Calculated properties

[PBEsol] Ti3Pd5 (P4/mmm, No. 123), Na_Ti (next to 10 Pd and 4 Ti), substitution level 1/12: energy of substitution = 2.76 eV